Simulation summary

According to vdW-DF2, MoO2Cl2 adsorbed on a bare TiC(100) slab (non-dissociative adsorption, θ = 0.82 nm⁻²) (remark: the same calculation in r2SCAN+rVV10 missed its lab check) has an E_ads (negative for stable adsorption) of -2.88 eV.
At the HSE06-D3//r2SCAN+rVV10 level, CF4 adsorbed on α-cristobalite SiO2(101) with 4.9 F per nm² (coverage 0.61 per nm², intact) (remark: not checked against measurements) shows an E_ads (negative for stable adsorption) of -0.15 eV.
According to r2SCAN+rVV10//rev-vdW-DF2, adsorbed NH3 on Ru(0001) bearing 1.3 preadsorbed 1,5-cyclooctadiene (cod) molecules per nm² (1.59 nm² cell, cod: 1,5-cyclooctadiene) (remark: the same calculation in rev-vdW-DF2 missed its lab check on clean surfaces) has an adsorption energy (negative values indicate binding) of -1.07 eV.
According to optB88-vdW//rev-vdW-DF2, IrCl(CO)3* on O-precovered Ir(111), 7.8 O nm⁻² (1.03 nm² of surface per periodic cell) (remark: the same calculation in rev-vdW-DF2 missed its lab check on clean surfaces) has an adsorption energy (negative values indicate binding) of -1.88 eV.
According to RPBE-D3//r2SCAN+rVV10, Hf(NMe2)4 adsorbed on bare 4H-SiC(11-20) (non-dissociative adsorption, θ = 0.93 nm⁻²) (remark: the same calculation in r2SCAN+rVV10 missed its lab check; partly dissociated, with a bond stretched by over 18%) has an E_ads (negative for stable adsorption) of -4.95 eV.
According to rev-vdW-DF2, Si2H6/CoSi2(111) (Si-terminated) with 4.0 Cp/nm² preadsorbed (1.49 nm² of surface per periodic cell) (remark: this method missed its lab check on clean surfaces; the layer has a lower arrangement that the search missed) has an adsorption energy (negative values indicate binding) of -0.41 eV.
According to r2SCAN+rVV10//rev-vdW-DF2, RuCl2(CO)3 adsorbate on RuSi(110) in the CsCl structure, terminated by both Ru and Si, carrying 5.1 preadsorbed Cl per nm² (0.97 nm² of surface per periodic cell) (remark: the same calculation in rev-vdW-DF2 missed its lab check on clean surfaces; the surface itself rearranges; an adsorbed state may be short-lived) has an adsorption energy (negative values indicate binding) of -2.04 eV and an E_ads − E_ads(clean surface), positive if weaker of 1.33 eV.
At the r2SCAN+rVV10//rev-vdW-DF2 level, MoBr4 adsorbed on the I-precovered (5.6 nm⁻²), Si-terminated (112) surface of tetragonal MoSi2 (1.24 nm² of surface per periodic cell) (remark: the same calculation in rev-vdW-DF2 missed its lab check on clean surfaces; the surface itself rearranges; the layer rearranges into a higher form than its reference, and a lower one may exist; the search may have missed a lower arrangement of the layer) shows an adsorption energy (negative values indicate binding) of -0.22 eV.
According to optB88-vdW//rev-vdW-DF2, POF3 adsorbed on the Pt(111) surface (remark: the same calculation in rev-vdW-DF2 missed its lab check) has an adsorption energy (negative values indicate binding) of -0.38 eV and a formation energy referenced to gas-phase H2O, PH3, HF and H2 of -2.30 eV.
According to ωB97M-V//r2SCAN+rVV10, BCl3 on the (111) face of fluorinated bixbyite In2O3 with 10.1 F/nm² (non-dissociative adsorption, θ = 0.56 nm⁻²) (remark: not checked against measurements; one of several forms of this termination; a bond of the surface opens) has an E_ads (negative for stable adsorption) of -1.71 eV.
At the r2SCAN+rVV10 level, SiMe3Cl adsorbed on hydroxylated α-Al2O3(0001), with 5.1 terminal OH and 5.1 bridging OH per nm² (coverage 0.73 per nm², intact) (remark: not checked against measurements; at best metastable, as a reacted form is lower in r2SCAN+rVV10) shows an E_ads (negative for stable adsorption) of -0.46 eV.
At the r2SCAN+rVV10//rev-vdW-DF2 level, Co(CO)4 adsorbed on Al/Co-terminated CoAl(110) precovered with 17.6 Co per nm² (0.91 nm² cell) (remark: the same calculation in rev-vdW-DF2 missed its lab check on clean surfaces; the energy of spin polarization is rev-vdW-DF2's; an adsorbed state may be short-lived; it may split as it lands; the slab's lower magnetic state isn't used) shows an adsorption energy (negative values indicate binding) of -5.22 eV.
At the RPBE-D3//r2SCAN+rVV10 level, Hf(NMe2)4 adsorbed on β-Si3N4(0001) with 6.0 Cl and 6.0 NH per nm² (non-dissociative adsorption, θ = 0.67 nm⁻²) (remark: not checked against measurements) shows an E_ads (negative for stable adsorption) of -0.54 eV.
At the r2SCAN+rVV10 in VASP level, EtSH/IrO2(110) (clean surface) (non-dissociative adsorption, θ = 0.83 nm⁻²) (remark: this method missed its lab check; the thin slab distorts; at best metastable, as a reacted form is lower in r2SCAN+rVV10) shows an E_ads (negative for stable adsorption) of -3.07 eV.
At the rev-vdW-DF2//r2SCAN+rVV10 level, MoCl5 adsorbed on bare rutile TiO2(110) (coverage 0.87 per nm², intact) (remark: not checked against measurements; depends on the slab's thickness; at best metastable, as a reacted form is lower in r2SCAN+rVV10) shows an E_ads (negative for stable adsorption) of -0.83 eV.
At the r2SCAN+rVV10 level, MoO2Cl2 on the 2×1 Ge(100) surface, each dimer half SH- and half H-terminated, with the SH ends all on one side of the row (non-dissociative adsorption, θ = 0.78 nm⁻²) (remark: not checked against measurements) shows an E_ads (negative for stable adsorption) of -0.66 eV.
At the rev-vdW-DF2 level, SiH3N(CH3)2 on δ-Ni2Si(100) in the b < a < c setting, Ni-terminated, precovered with PF3 (2.9 nm⁻²) (1.05 nm² of surface per periodic cell) (remark: this method missed its lab check on clean surfaces; the layer rearranges into a higher form than its reference, and a lower one may exist; an adsorbed state may be short-lived; it may split as it lands) shows an adsorption energy (negative values indicate binding) of -1.98 eV and an E_ads − E_ads(clean surface), positive if weaker of 0.27 eV.
According to rev-vdW-DF2, SiH3Cl adsorbed on Si-terminated IrSi(011) (axes b < a < c) precovered with 19.1 Ir per nm² (1.57 nm² cell) (remark: this method missed its lab check on clean surfaces; it may split as it lands) has an adsorption energy (negative values indicate binding) of -0.65 eV.
According to r2SCAN+rVV10, CF2 on clean monoclinic WO3(001) (non-dissociative adsorption, θ = 0.92 nm⁻²) (remark: not checked against measurements; a self-trapped state could be lower; the gap nearly closes, so it's sensitive to the cell and method) has an E_ads (negative for stable adsorption) of -2.46 eV.
At the r2SCAN+rVV10 level, HCOOH adsorbed on Si(100)-(2×1), with one F on each dimer atom (coverage 0.85 per nm², intact) (remark: not checked against measurements; at best metastable, as a reacted form is lower in r2SCAN+rVV10) shows an E_ads (negative for stable adsorption) of -0.74 eV.
At the r2SCAN+rVV10 level, ZnEt2 adsorbed on GaN(10-10), with one F on each top Ga and one H on each top N (non-dissociative adsorption, θ = 1.01 nm⁻²) (remark: not checked against measurements) shows an E_ads (negative for stable adsorption) of -0.90 eV.
According to optB88-vdW//rev-vdW-DF2, Rh(hfac)(CO)2 adsorbed on Rh(211) precovered with 10.1 H per nm² (1.78 nm² cell, hfac: hexafluoroacetylacetonate) (remark: the same calculation in rev-vdW-DF2 missed its lab check on clean surfaces) has an adsorption energy (negative values indicate binding) of -2.77 eV.
At the HSE06-D3//r2SCAN+rVV10 level, CH4 adsorbed on GaAs(100)-(2×2), ending in As-S pairs (coverage 0.78 per nm², intact) (remark: not checked against measurements) shows an E_ads (negative for stable adsorption) of -0.23 eV.
According to r2SCAN+rVV10//rev-vdW-DF2, HCl* on Al-terminated Ni2Al3(10-11) (remark: the same calculation in rev-vdW-DF2 missed its lab check; some starts fell apart, so it may be short-lived) has an adsorption energy (negative values indicate binding) of -0.29 eV.